When Rb2CoCl5 (space group P4/mmm) is calculated with r2SCAN+U, the ΔHf is -1.5 eV per atom.
We ran HSE on AlNbO4 (space group Cmmm) and found that its ΔHf is -2.9 eV per atom.
We ran r2SCAN+U on NiTeO₃ (space group Pnma) and found that its ΔHf is -1.2 eV per atom.
When zinc-blende HgTe is calculated with r²SCAN, the ΔHf is -0.2 eV per atom. In the lab, it shows a formation enthalpy of -33.9 kJ/mol, or -0.176 eV/atom (298 K).
We ran r2SCAN+rVV10 on LiMg2InTe4 (space group I-42m) and found that its ΔHf is -0.9 eV per atom.
We ran HSE on Sr2AlH7 (space group C2/c) and found that its ΔHf is -0.5 eV per atom.
We ran r2SCAN+rVV10 on LiPbHoSe₃ (space group Pnma) and found that its ΔHf is -1.5 eV per atom.
When Ca₆Bi₃O (space group Cc) is calculated with r2SCAN+rVV10, the ΔHf is -1.4 eV per atom.